SrMgAu2Al (I-4m2) by r²SCAN → plasma frequency ωp 5.48 eV, Fermi velocity vF (rms) 7.03 ×10⁵ m/s, resistivity–mean free path product (ρλ) 12.6 ×10⁻¹⁶ Ω m², lowest free-carrier plasma energy 4.50 eV, largest intraband plasma frequency 5.91 eV, electrical resistivity times electron mean free path (ρ·λ) for transport along the best axis 10.5 ×10⁻¹⁶ Ω m²
AgMg2Ca3 (Cmmm) by r²SCAN → ε′(633 nm) -6.8, imaginary dielectric function ε2(633 nm) 6.7
PuTl3Rb2O6 (C2/m) by r²SCAN → magnitude of the spin contribution to the plutonium magnetic moment in the presence of SOC 1.03 μ_B, net spin moment with SOC 0.95 μB per formula unit
BaCo4InO7 (P1) by r2SCAN+U → electron band mass 7.80 m0